Computed values

With r2SCAN+rVV10, we obtain for the reaction O-AlEt2* + OH → O-AlEt(CH2CH2)* + H2O (hydrogen abstraction by a radical; following O-H* + AlEt3 → O-AlEt2* + C2H6; the grafted Al is bonded to one O and one OH of the surface) on α-cristobalite SiO₂(101) slab with 4.9 single Si–OH groups per square nanometer of surface (cell area 1.63 nm²) a highest occupied level of the slab (before the step, relative to vacuum) of -5.91 eV, a lowest unoccupied level of the slab (before the step, relative to vacuum) of -1.64 eV, a highest occupied level of the slab (after the step, with any gaseous product gone, relative to vacuum) of -4.16 eV and a lowest unoccupied level of the slab (after the step, with any gaseous product gone, relative to vacuum) of -1.73 eV.

Calculations on the etch step (*Si)3SiBr + HF(g) → (*Si)2SiBrF + *SiH (HF breaking the Si-Si back bond) on Br-terminated Si(111) (one Br per surface Si atom) (cell area 1.15 nm²) with r2SCAN+rVV10 (remark: its k-points omit Γ, so the gap may be too wide) yield a highest occupied level of the slab (before the step, relative to vacuum) of -5.68 eV and a lowest unoccupied level of the slab (before the step, relative to vacuum) of -4.40 eV.

Calculations on the etch step (*N)2Si(OH)2 + H2O(g) + H2O(g) → (*N)Si(OH)3 + *NH + H2O(g) (H2O breaking the Si-N back bond, with a second H2O as the proton's relay; once the site has reacted with 1 H2O) on a-Si₃N₄ with 4.3 NH₂/nm² and 4.3 NH/nm² (attack on the 1.75 Å bond of the Si with pre-reaction bonds to O (1.63, 1.66 Å) and N (1.75, 1.79 Å), in a cell of 1.16 nm²) with r2SCAN+rVV10 (remark: its edge-sharing tetrahedra may be unusually reactive; one patch of a glass that a learned potential made; one site of one small amorphous model; the surface is metastable, as it has a lower form) yield a highest occupied level of the slab (after the step, with any gaseous product gone, relative to vacuum) of -4.72 eV, a lowest unoccupied level of the slab (after the step, with any gaseous product gone, relative to vacuum) of -0.85 eV and a change in the cell's outward dipole (after the step, with any gaseous product gone, from the surface before the step) of 0.16 e Å.

Calculations on the etch step *Al + *NH2 + HBr(g) → *Al-Br + NH3(g) (HBr turning NH2 into NH3; once the site has reacted with 1 HBr) on AlN(101̄0) surface passivated with one fluorine atom on every top-layer aluminum and one hydrogen atom on every top-layer nitrogen (cell area 0.93 nm²) with r2SCAN+rVV10 (remark: the reference surface relaxed to a lower form) yield a highest occupied level of the slab (before the step, relative to vacuum) of -8.26 eV and a lowest unoccupied level of the slab (before the step, relative to vacuum) of -3.47 eV.

Calculations on the reaction O-H* + SnMe4 → O-SnMe3* + CH4 (first ligand exchange) on α-Al₂O₃(0001) bearing 15.3 bridging OH per nm² (hydroxylated) (cell area 1.37 nm²) with r2SCAN+rVV10 yield a highest occupied level of the slab (before the step, relative to vacuum) of -5.57 eV, a lowest unoccupied level of the slab (before the step, relative to vacuum) of -0.60 eV and a change in the cell's outward dipole (at the transition state, from the surface before the step) of -0.22 e Å.

With r2SCAN+rVV10, we obtain for the reaction O-H* + O-BCl2* → (O)2BCl* + HCl (later ligand exchange; following O-H* + BCl3 → O-BCl2* + HCl; the grafted B is bonded to two O of the surface) on monoclinic HfO₂(001) bearing 7.6 bridging OH per nm² (hydroxylated) (cell area 1.06 nm²) (remark: the initial surface has a lower form) a highest occupied level of the slab (before the step, relative to vacuum) of -7.47 eV and a lowest unoccupied level of the slab (before the step, relative to vacuum) of -3.07 eV.